Calculated properties

monoclinic-phase HfO2(001) capacitor with Ti3AlC(001) electrodes, added F atom (bonded to 2 Hf at 2.08 Å with an angle of 142°; 2.7 Å into the monoclinic HfO2(001) from the electrode's outer plane) at F on O's site (2.7 Å into the monoclinic HfO2(001) from the electrode's outer plane) in a stack by LAK ΔSCF on r2SCAN geometries (remark: atoms' shifts narrowly missed their lab check; one small model of the interface; atoms move off their sites; the stack's own moments are left out; the oxide's binding energies are probably too high) → F 1s core-electron binding energy (CEBE) from the Fermi level, with one-line calibration to experiment 686.10 eV
adsorbed CH2CCHNCH splitting into adsorbed CH2CCHN and CH on θ-CuAl2(101) (Al/Cu-terminated) by harmonic transition-state theory on optB88-vdW//rev-vdW-DF2 (remark: the same calculation in rev-vdW-DF2 missed its lab check on barriers; the surface itself rearranges) → log10(k_1/s⁻¹), forward step, T = 200 °C 1.8, log10(k_1/s⁻¹), forward step, T = 300 °C 3.8, log10(k_1/s⁻¹), forward step, T = 400 °C 5.3, log₁₀(k_−1/s⁻¹), reverse step, per site with θ = 1 for each reacting adsorbate, T = 300 °C -0.2
non-crystalline CaMgSi2O6, reaction Si-O + NH3 → Si-NH2 + H-O of one molecule with one Si-O bond, at a 1.68 Å scissile bond chosen as representative, where the attacked silicon has 4 O ligands and the leaving oxygen binds 2 Si and 1 Ca at 89° and 124° to the bond by rev-vdW-DF2 on r2SCAN+rVV10 geometries (remark: barely checked against measurements; a learned potential made the glass; other bonds change too; probably about 0.2 eV too low, to judge by coupled cluster on molecules; the search is unsure in glasses with a metal; the highest of 2 saddles; includes the molecule's move from another atom, where it may react more easily) → E_a (from the molecule's lowest state next to the bond) 0.49 eV
zinc-blende InP (F-43m), C on P's site next to P on In's site, charge -1, C3v symmetry, local vibrational mode: the highest of 6, mainly a stretch of P-C by PBEsol at r2SCAN's lattice → harmonic mode frequency ω (64-site supercell, Brillouin zone sampled at one point) 699 cm⁻¹